Calculated properties

crystal, symmetry, theory, magnetization M [μ_B/atom]
Rb3CoO3(O2), P21/m, r²SCAN+U, 0.0
Ca₃Ru₆Al₂Ge₄, "I4/mmm, #139", r²SCAN, 0.0
LiBC, "P6₃/mmc, #194", GGA-PBE, 0.0
MnSO4, I41/amd, r²SCAN+U, 0.0